NbSn2S6 (P-31m) | r²SCAN (remark: doubtful: it includes the strain energy of another functional's geometry) | formation enthalpy -0.68 eV atom⁻¹
C2 N3 Nb1 Zr4 (R3m, rhombohedral) | HSE | formation enthalpy -1.38 eV atom⁻¹
ScAu8Ga2 intermetallic (C2/m, monoclinic) | HSE (remark: doubtful: it includes the strain energy of another functional's geometry) | formation enthalpy -0.30 eV atom⁻¹
Sb4S2SeTe3 (Cm) | PET-OMAD-S+D3(BJ) (machine-learned potential) | formation enthalpy -0.20 eV atom⁻¹
As4 Cd1 Pb1 Sn1 Zn1 (I-4, tetragonal) | PET-MAD-S 1.6 (machine-learned potential) | formation enthalpy -0.15 eV atom⁻¹
α-lithium iridate (C2/m, monoclinic) | LDA (remark: doubtful: it includes the strain energy of another functional's geometry) | formation enthalpy -1.76 eV atom⁻¹
BaIr2 (P4332) | r2SCAN-L (remark: doubtful: it includes the strain energy of another functional's geometry) | formation enthalpy -0.39 eV atom⁻¹
C7 Si6 Ta1 (R3m, rhombohedral) | r²SCAN | formation enthalpy -0.23 eV atom⁻¹